{"compound": "PbSi2Ge3", "space_group": "F222, #22", "method": "r²SCAN", "density of states within about 0.4 eV of the Fermi energy [states/eV per atom]": 0.087}
{"compound": "CsTlHBr", "space_group": "P4mm, #99", "method": "PET-MAD-S 1.6 (machine-learned potential)", "remark": "without LO-TO splitting", "ω_max(Γ) [cm^-1]": 822}
{"compound": "Ge3Si3N8", "space_group": "P-6", "system": "-0.75% biaxial strain in the (0001) plane", "method": "PBEsol", "electron effective mass [m_e]": 0.37}
{"compound": "ordered K0.5Rb0.5Au", "space_group": "Fm-3m, #225", "system": "-2.4% biaxial strain in the (001) plane", "method": "PBEsol+D3", "theoretical E_gap [eV]": 0.00}